Simulation summary

Compound, Space group, Theory, Result
CoPtNi6Si8, Pm, PET-OMat-S (machine-learned potential), isotropic shear modulus μ (Hill approximation) 67.73 GPa; Hill Young's modulus EH 179.4 GPa; highest Γ-point phonon frequency of the simulation cell 435.3 cm^-1; energy relative to the composition-weighted average of PtNi3Si4 and CoNi3Si4 in their Pm forms -3.534 meV/atom; VRH Poisson's ratio 0.325; vL (polycrystal) 6.148 km s⁻¹
CuAu-ordered GaSb0.5As0.5, -, LDA, isotropic shear modulus μ (Hill approximation) 37.44 GPa; Hill Young's modulus EH 93.88 GPa; energy relative to the composition-weighted average of GaSb and GaAs in their F-43m forms 32.07 meV/atom; VRH Poisson's ratio 0.254; vL (polycrystal) 4.500 km s⁻¹; transverse wave speed cT in a polycrystalline solid 2.584 km s⁻¹
Sn2Si3Ge5, C2, GFN1-xTB (tight binding), isotropic shear modulus μ (Hill approximation) 33.14 GPa; Hill Young's modulus EH 86.58 GPa; VRH Poisson's ratio 0.306; HV (empirical estimate) 5.004 GPa
CoAg, P4/nmm, PET-OMat-S (machine-learned potential), isotropic shear modulus μ (Hill approximation) 38.83 GPa; Hill Young's modulus EH 104.7 GPa; stiffness matrix element C11 169.8 GPa; stiffness matrix element C12 72.44 GPa; stiffness matrix element C13 103.8 GPa; stiffness matrix element C33 139.0 GPa
FeAs4, C2/c, GGA-PBEsol, isotropic shear modulus μ (Hill approximation) 76.20 GPa; Hill Young's modulus EH 186.5 GPa; VRH Poisson's ratio 0.224; vL (polycrystal) 5.691 km s⁻¹; transverse wave speed cT in a polycrystalline solid 3.396 km s⁻¹
MgCu2TiO4, C2/m, GGA-PBE, isotropic shear modulus μ (Hill approximation) 50.44 GPa; Hill Young's modulus EH 134.0 GPa
MgZnRh4O8, F-43m, MACE-MPA-0 (machine-learned potential), isotropic shear modulus μ (Hill approximation) 40.62 GPa; Hill Young's modulus EH 112.4 GPa; highest Γ-point phonon frequency of the simulation cell 542.2 cm^-1; energy relative to the composition-weighted average of MgRh2O4 and ZnRh2O4 in their Fd-3m forms 1.606 meV/atom; VRH Poisson's ratio 0.383; vL (polycrystal) 5.774 km s⁻¹
Na2PdAs2, Cmcm, PET-MAD-S 1.6+D3(BJ) (machine-learned potential), isotropic shear modulus μ (Hill approximation) 12.65 GPa; Hill Young's modulus EH 33.43 GPa; VRH Poisson's ratio 0.322; vL (polycrystal) 3.212 km s⁻¹; transverse wave speed cT in a polycrystalline solid 1.647 km s⁻¹; θD from the mean sound velocity 197.4 K
ZrNiSi2, Pmn21, SevenNet-l3i5 (machine-learned potential), isotropic shear modulus μ (Hill approximation) 38.75 GPa; Hill Young's modulus EH 105.9 GPa; VRH Poisson's ratio 0.367; vL (polycrystal) 5.615 km s⁻¹; transverse wave speed cT in a polycrystalline solid 2.574 km s⁻¹; θD from the mean sound velocity 353.1 K
LaYH6O6, P-6, MACE-MPA-0 (machine-learned potential), isotropic shear modulus μ (Hill approximation) 10.90 GPa; Hill Young's modulus EH 31.03 GPa; highest Γ-point phonon frequency of the simulation cell 3689 cm^-1; energy relative to the composition-weighted average of LaH3O3 and YH3O3 in their P63/m forms 8.795 meV/atom
Ga3AlIn2N6, P31m, SevenNet-0+D3(BJ) (machine-learned potential), isotropic shear modulus μ (Hill approximation) 76.89 GPa; Hill Young's modulus EH 200.8 GPa; highest Γ-point phonon frequency of the simulation cell 718.4 cm^-1; energy relative to the composition-weighted average of GaAlN2 and GaInN2 in their P3m1 forms -9.446 meV/atom; VRH Poisson's ratio 0.305; HV (empirical estimate) 11.61 GPa
Co3PtPd8Ni4, R3m, MACE-MPA-0 (machine-learned potential), isotropic shear modulus μ (Hill approximation) 69.85 GPa; Hill Young's modulus EH 185.5 GPa; stiffness matrix element C11 296.2 GPa; stiffness matrix element C12 133.8 GPa; stiffness matrix element C13 110.6 GPa; stiffness matrix element C33 312.3 GPa